DFT results

Mn2Fe2N (P4/mmm) by r2SCAN, from the Fermi surface => mean plasma frequency 2.78 eV
ReBe2 (Fd-3m) by DFT-PBEsol => resistivity at 300 K of a square wire 8 nm wide 21.7 μΩ cm
K3Li2ThP3 (C2/m), temperature: 300 by Boltzmann equation in PET-MAD, on a structure that the potential relaxed and DFT didn't => share of the lattice thermal conductivity that is tunnelling between modes at 300 K by the Boltzmann equation in a learned potential 28 %, share of the heat-carrying phonons' scattering that is by four-phonon collisions at 300 K by the Boltzmann equation in a learned potential 15 %, free path beyond which half of the heat is carried at 300 K by the Boltzmann equation in a learned potential 11.8 nm
Li2CaIn (Fm-3m) by DFT-r2SCAN => density 3.17 g/cm³, energy above competing phases -7 meV/atom, cohesive energy 2.26 eV/atom, states at Fermi level 0.65 per eV per atom